{"compound": "Pd10YSr", "space_group": "Pmmm, orthorhombic", "method": "DFT-r2SCAN", "plasma energy [eV]": 4.14, "RMS Fermi velocity [×10⁵ m/s]": 3.50, "λ × ρ_0 [×10⁻¹⁶ Ω m²]": 11.4, "minimum plasma energy ħω_p [eV]": 3.19, "maximum plasma frequency [eV]": 5.08, "resistivity–mean free path product along the best axis [×10⁻¹⁶ Ω m²]": 7.33}